Calculated properties

DFT (r2SCAN) gives PdAu4 [C2/m] a mean Bader charge (Pd) of 0.09 e and a mean Bader charge (Au) of -0.02 e. DFT (r2SCAN) predicts that CoAuSnSe3 [Cmcm] has a field gradient Vzz (Co) of 2.03 ×10²¹ V/m², a field gradient's asymmetry (Co) of 0.43, a quadrupole coupling size (Co) of 20.6 MHz, a highest NQR line (Co) of 4.32 MHz, a field gradient Vzz (Sn) of -12.9 ×10²¹ V/m² and a field gradient's asymmetry (Sn) of 0.93. DFT (r2SCAN) gives FeNi [No. 227] an absorption of a small sphere in water (400 to 700 nm) of 15 μm²/μm³ and an absorption of a small sphere in water (700 to 1350 nm) of 5.6 μm²/μm³. r2SCAN+rVV10 shifted to the HSE06 gap gives Ba2LuS3Br [No. 129] a refractive index at 589 nm (across c) of 2.24 and a refractive index at 589 nm (along c) of 2.22. DFT (r2SCAN) gives Fe3Pd4Cu [I4/mmm] a nearest neighbours (Fe–Pd) of 2.63 Å and a nearest neighbours (Pd–Cu) of 2.63 Å. DFT (r2SCAN) gives La2Pd6B [P-3m1] a field gradient Vzz (La) of -11.4 ×10²¹ V/m², a field gradient's asymmetry (La) of 0.00, a quadrupole coupling size (La) of 56.9 MHz, a highest NQR line (La) of 12.2 MHz, a field gradient Vzz (Pd) of 11.2 ×10²¹ V/m² and a field gradient's asymmetry (Pd) of 0.92. DFT (r2SCAN) gives AuGeTe [Pca21] a bulk modulus of 76 GPa. DFT (r2SCAN) gives Ba2AgAu3 [No. 69] a bulk modulus of 48 GPa. hybrid DFT (HSE06) gives CsKCdCl4 [No. 11] a theoretical band gap of 5.27 eV. r2SCAN+rVV10 gives Ba3Y3ScTe8 [No. 166] a width of hyperbolic range of 0.00 eV and a mean interband ε2 from 800 to 2500 nm of 1.5. DFT (r2SCAN) predicts that LaRuBN [P4/nmm] has an absorption of a small sphere in water (400 to 700 nm) of 25 μm²/μm³ and an absorption of a small sphere in water (700 to 1350 nm) of 5.0 μm²/μm³. DFT (r2SCAN) predicts that Sc2IrCu [No. 123] has a mean Bader basin volume (Sc) of 10.4 Å³, a mean Bader basin volume (Ir) of 25.3 Å³ and a mean Bader basin volume (Cu) of 21.0 Å³.